At the r2SCAN with HSE06 band edges level, GaIr/amorphous ZrO<sub>2</sub> (remark: a learned potential made the glass; doubtful) shows a barrier height Φ<sub>Bp</sub> of 3.626 eV.
At the r2SCAN with HSE06 band edges level, Ta3Rh on amorphous ZrO2 (remark: a learned potential made the glass; doubtful) shows a barrier height Φ<sub>Bp</sub> of 3.917 eV.
At the r2SCAN with HSE06 band edges level, crystalline TiN/amorphous HfSiO<sub>4</sub> (remark: a learned potential made the glass; doubtful) shows a barrier height Φ<sub>Bp</sub> of 4.799 eV.
According to r2SCAN with HSE06 band edges, BaSi<sub>3</sub>/amorphous ZrO<sub>2</sub> (remark: a learned potential made the glass; doubtful) has a barrier height Φ<sub>Bp</sub> of 4.341 eV.
According to r2SCAN with hybrid band edges, an amorphous Ti<sub>0.8</sub>Nd<sub>0.2</sub>O<sub>1.9</sub>/GaN stack (remark: a learned potential made the glass; 4f levels left out) has a hole injection barrier of 0.894 eV.
According to r2SCAN with HSE06 band edges, Pd<sub>3</sub>Ni/amorphous HfO<sub>2</sub> (remark: a learned potential made the glass; doubtful) has a barrier height Φ<sub>Bp</sub> of 3.088 eV.
According to r2SCAN with HSE06 band edges, Cd<sub>3</sub>Zr/amorphous SiO<sub>2</sub> (remark: a learned potential made the glass; doubtful) has a barrier height Φ<sub>Bp</sub> of 5.619 eV.
According to r2SCAN with HSE06 band edges, crystalline PtW/amorphous HfO<sub>2</sub>, with 2 interfacial O atoms per nm² (remark: a learned potential made the glass; doubtful) has a barrier height Φ<sub>Bp</sub> of 3.305 eV.
At the r2SCAN with hybrid band edges level, amorphous Sc0.5Si0.5O1.07N0.46 on GaN (remark: a learned potential made the glass) shows a hole injection barrier of 0.084 eV.
According to r2SCAN with HSE06 band edges, crystalline NbTiC2 on amorphous HfO2 with 4.5 O/nm² between them (remark: a learned potential made the glass; doubtful) has a barrier height Φ<sub>Bp</sub> of 4.123 eV.
At the r2SCAN with HSE06 band edges level, largely disordered Cu<sub>3</sub>Ba/amorphous Al<sub>2</sub>O<sub>3</sub>, with 4.5 interfacial O atoms per nm² (remark: a learned potential made the glass; doubtful) shows a barrier height Φ<sub>Bp</sub> of 4.887 eV.
According to r2SCAN with HSE06 band edges, CoPt/amorphous ZrO<sub>2</sub> (remark: a learned potential made the glass; doubtful) has a barrier height Φ<sub>Bp</sub> of 3.101 eV.